First-principles data

amorphous Si36O75H6 cell representing SiO2 with one OH per six silicon atoms, reaction Si-O + H2S → Si-SH + H-O of one molecule with one Si-O bond, at one 1.61 Å bond picked for a low transition state, with the attacked Si bonded to 4 O, and the leaving O to 2 Si at an angle of 140° to the bond | rev-vdW-DF2 on r2SCAN+rVV10 geometries (remark: the same calculation in r2SCAN+rVV10 missed its lab check on reaction energies; the glass is a bond-switching model) | reaction energy ΔE referenced to the isolated molecule and the bare glass, negative if favorable 0.69 eV
Cl adatom on Co/Si-terminated CoSi(100) with 3.4 N(CH3)2 per nm² preadsorbed, 1.17 nm² cell | optB88-vdW//rev-vdW-DF2 (remark: the same calculation in rev-vdW-DF2 missed its lab check on clean surfaces) | surface binding energy of the adsorbate, Eb (negative if bound) -3.62 eV | weakening of adsorption relative to the clean surface (positive if weaker) -0.21 eV
HfSiO4 (I41/amd), Bi on Si's site | r2SCAN with HSE06 band edges (remark: spin-orbit coupling matters here, and is left out; an unsure finite-size correction; may be too deep; the carriers may be the host's own; a charge may not be stable; the host's gap may be too narrow; this method missed its lab check) | (4−/3−) defect level above the top of the valence band 6.58 eV | (4−/3−) defect level below the bottom of the conduction band 0.66 eV | (5−/4−) defect level above the top of the valence band 6.63 eV | (5−/4−) defect level below the bottom of the conduction band 0.62 eV
Pt in place of one Ru atom 4.4 Å below the Ru(10-11) surface | BEEF-vdW on rescaled rev-vdW-DF2 geometries (remark: the same calculation in rev-vdW-DF2 missed its lab check on pure metals) | energy to replace one ruthenium atom with platinum using the elemental solids as reservoirs 0.03 eV
SiC (P6_3mc, no. 186), Mg dopant on the Si sublattice at the C core of the 30° Shockley partial on the basal plane, 4H polytype, Burgers vector 1/3⟨1-100⟩, line along ⟨11-20⟩, glide plane (0001), core structure: glide set, with its core atoms paired along the line, one defect per 12.3 Å of line | r2SCAN | distance between magnesium and its closest atom in the bulk, charge -2 2.08 angstrom | Löwdin charge of Mg in the bulk, charge state -2 1.58 e
Al(CH3CH(CH2)CH3)F2 adsorbed on Al/Ru-terminated RuAl(110) | detailed balance with unit sticking on optB88-vdW//rev-vdW-DF2 (remark: the same calculation in rev-vdW-DF2 missed its lab check on binding energies) | log10(k_des/s⁻¹) at 200 °C -2.3 | log10(k_des/s⁻¹) at 300 °C 1.2 | log10(k_des/s⁻¹) at 400 °C 3.6
α-Ga2O3 (R-3c) with Ta on 1.56% of the Ga sites (6.5×10²⁰ cm⁻³), periodic array of neutral dopants, at the undoped r2SCAN lattice, site symmetry 1, no spin-orbit coupling | LAK on r2SCAN geometries (remark: not checked against measurements; another form is close in energy, and other methods may prefer it) | mean energy of the second-lowest minority-spin Ta d level in the conduction band above the valence band edge 6.29 eV | lower band edge of the second-lowest Ta d minority-spin level in the CB above the VB edge 6.26 eV | top of the second-lowest minority-spin Ta d level in the conduction band above the valence band edge 6.30 eV | occupied fraction of the second-lowest minority-spin Ta d-like level in the CB 0.0 % | Ta character of the second-lowest minority-spin Ta-d level in the CB 65 %
hydroxylated β-Ga2O3(010), with 5.8 terminal OH and 5.8 bridging OH per nm², reaction O-In(NMe2)2* + H2O → O-In(NMe2)(OH)* + HNMe2 (co-reactant's ligand exchange; following O-H* + In(NMe2)3 → O-In(NMe2)2* + HNMe2; the grafted In is bonded to one O and two OH of the surface), 1.37 nm² cell | HSE06-D3(BJ)//r2SCAN+rVV10 (remark: r2SCAN+rVV10 missed its lab check on barriers; a barrierless path may exist; a higher saddle may lie on the way; other bonds change too; the path ends above the lowest product, and the step's own rise may be far lower; the saddle covers only a later part of the step) | maximum uphill energy along the full pathway through desorption, from any state to any later one 1.14 eV
bixbyite In2O3 (Ia-3, no. 206), vacancy–Ga defect pair (V_In–Ga_In), on the In site with 6 O neighbours at a mean 2.19 Å and the In site with 6 O neighbours at a mean 2.19 Å, net spin 1 μB at charge -2 and 0 μB at charge -3, in a metastable form at charge -3 | DD-r2SCAN + one-dimensional multiphonon theory with HSE06 coupling (remark: one charge is never the lowest (negative U); such values missed their lab check badly, and real capture can be far faster) | direct MPE electron capture cross section at 300 K (initial charge -2) 1.3e-17 cm²
clean Ir(111) single-crystal surface, ordered monolayer of C6H6O (R-OH → RO* + ½ H2, R = phenyl), 4.49 molecules per nm², 2 per cell | optB88-vdW on rev-vdW-DF2 geometries (remark: not checked against measurements; a thicker slab probably binds a little more strongly) | ΔE_rxn per molecule (vs uncoated surface + gas, negative if favourable) -0.45 eV
[Ni(NH3)2(H2O)4]3+ in water, octahedral, doublet | B3LYP-D4/C-PCM with no outer waters | highest harmonic frequency 3798 1/cm
a-InGaZnO4 model prepared by cooling at 3 K/ps, Zn atom (bonded to 4 O; 2.91 Å from the defect) (the higher in coupling of 2 such) at an O vacancy with one H 3.6 Å away (charge -1; as H on metal; the missing O was bonded to 2 In and 1 Zn; the metals nearest to the vacant site are Zn at 1.4 Å, Ga at 1.5 Å, In at 2.4 Å, Zn at 2.9 Å and Zn at 3.5 Å) | r2SCAN (remark: such values missed their lab check; a learned potential made the glass; metals trap two of the electrons, and in HSE06 such forms are almost never as stable as charge +1) | ⁶⁷Zn quadrupole coupling C_Q (eQV_zz/h) 27.5 MHz | electric-field-gradient (EFG) asymmetry η 0.33
amorphous indium gallium zinc oxide with an atomic ratio of In:Ga:Zn = 3:2:1, O atom (bonded to 3 In, 1 Ga and 1 Zn at 1.92 to 2.51 Å), defect-free, quenched sample 5 | LAK on r2SCAN geometries (remark: such values missed their lab check; a learned potential made the glass) | nuclear quadrupole coupling constant C_Q of ¹⁷O 2.95 MHz
dissociation of adsorbed H2O into adsorbed OH and H on Rh(211) at an EtCp precoverage of 1.7 nm⁻², 1.78 nm² cell | RPBE//rev-vdW-DF2 (remark: any barrier to entering the layer is left out) | transition-state energy relative to the gas-phase reactant 0.77 eV
Ti2CN (I4_1/amd, no. 141), Sn replacing C, an ordered alloy | RPBE on r2SCAN geometries (remark: not checked against measurements) | defect formation energy of dissolved Sn, carbon chemical potential from diamond, Sn from its bulk 8.41 eV
gaseous MoO2(NH2)(iPr-amd)⁺, doublet, cation of: amido(N,N'-diisopropylacetamidinato)dioxomolybdenum | ωB97X-D3(BJ) | amido ligand spin population (Hirshfeld) 0.00 | Hirshfeld spin population on the N,N'-diisopropylacetamidinato ligand 0.99
gas-phase dissociative electron attachment e⁻ + SiCl3(OiPr) → SiCl3⁻ + OiPr | CCSD(T)//ωB97X-D3(BJ) (remark: not checked against measurements) | thermochemical threshold at 0 K 2.32 eV
wurtzite ZnO (P63mc), S on O's site, charge +1, spin 1/2, about C1 symmetry, nucleus: Zn with 3 O at 1.95 to 1.96 Å and 1 S at 2.26 Å, 2.26 Å from the atom with the most spin | r2SCAN on HSE06 geometries (remark: this charge is never the stable one; not fully relaxed; probably depends on the cell's size; sensitive to the k-mesh; the isotropic part lacks core polarization) | a_iso(⁶⁷Zn) -6.01 MHz | Zn-67 anisotropic HFCC A_dip (A∥ = A_iso + 2A_dip) -0.99 MHz
C-doped BP (F-43m, 3.12% of P sites substituted, 1.3×10²¹ cm⁻³), periodic array of neutral dopants, at the undoped r2SCAN lattice, no spin-orbit coupling | r2SCAN (remark: the same calculation in HSE06 missed its lab check) | calculated Δ(EC − EV) of the pristine host with the same density p of jellium-compensated holes 0.020 eV | optical effective mass m*_opt of the dopant-free host with as many holes and a uniform neutralizing background 0.417 m_e | unscreened plasma energy of the undoped host at the same hole concentration with a jellium background 2.11 eV
TiSi2 (Fddd), added W atom, having taken the site of one Ti, which it pushed off | r2SCAN | q_Bader(W) 0.02 e | W site moment, m(W) 0 μ_B | V_rel 21.2 Å3 | closest W-Si contact 2.51 angstrom | closest W-Ti contact 2.54 angstrom
amorphous SiO2 with 4.1 OH per nm², reaction (O)2Zr(C5H5)(NMe2)* + H2O → (O)2Zr(C5H5)(OH)* + HNMe2 (co-reactant's ligand exchange; following O-H* + ZrCp(NMe2)3 → O-Zr(C5H5)(NMe2)2* + HNMe2 and then O-H* + O-Zr(C5H5)(NMe2)2* → (O)2Zr(C5H5)(NMe2)* + HNMe2; the grafted Zr is bonded to two O of the surface), 1.45 nm² cell | HSE06-D3(BJ)//r2SCAN+rVV10 (remark: one patch of a glass that a learned potential made; the reference surface relaxed to a lower form) | lowest unoccupied eigenvalue of the final-state slab (E_vac = 0, any gas-phase product removed) -1.15 eV
dissociation of adsorbed SiCl4 into adsorbed SiCl3 and adsorbed Cl on Ni-terminated δ-Ni2Si(100), axes ordered b < a < c, at a CO precoverage of 5.7 nm⁻², 1.05 nm² cell | harmonic transition-state theory on r2SCAN+rVV10//rev-vdW-DF2 (remark: the same calculation in rev-vdW-DF2 missed its lab check on clean surfaces' barriers; the layer rearranges into a higher form than its reference, and a lower one may exist; may be too fast, as any rise to the separated fragments isn't counted) | base-10 logarithm of the forward reaction rate constant in s⁻¹ at 200 °C 4.8 | base-10 logarithm of the forward reaction rate constant in s⁻¹ at 300 °C 6.0 | base-10 logarithm of the forward reaction rate constant in s⁻¹ at 400 °C 6.8
gas-phase reaction Ru(C2H5)Cp(CO)2 + Si(CH3)(OSiH3)3 → Ru(C2H5)(CH3)(CO)2 + Si(OSiH3)3(cyclo[CHCHCHCHCH]), second reactant: a molecular model of a methyl; surface modeled: a low-k organosilicate | ωB97X-D3(BJ) | r(Ru–C) of the reacting bond in the first reactant 2.25 angstrom | Ru-C Mayer BO (reacting bond, reactant 1) 1.82 | Hirshfeld charge of Ru in the first reactant 0.33 e | r(Si-C) for the reacting bond of reactant 2 1.84 angstrom | Mayer bond order of the second reactant's reacting silicon–carbon bond 1.22 | q(Si) (Hirshfeld, reacting atom of reactant 2) 0.57 e
wurtzite GaN (P6_3mc, no. 186), Mn–F defect pair (Mn_Ga–F_N), charge +1, spin 5/2, about Cs symmetry, nucleus: Ga with 4 N at 1.92 to 1.96 Å, 3.12 Å from the atom with the most spin, mean of 2 alike | HSE06 (remark: the isotropic part lacks core polarization) | principal value of A(⁶⁹Ga) closest to zero 6.58 MHz | middle principal value of A(⁶⁹Ga) by magnitude 7.35 MHz | largest-magnitude principal value of the ⁶⁹Ga hyperfine tensor 8.94 MHz